Calculated properties

We ran r2SCAN on Al on Si's site next to O on N's site in Si2N2O (Cmc21) (charge 0) (remark: such values missed their lab check) and found that its initial-state Si 2p binding-energy shift from the perfect crystal (mean over 2 atoms 3.7 Å from the defect's centre) is -0.30 eV.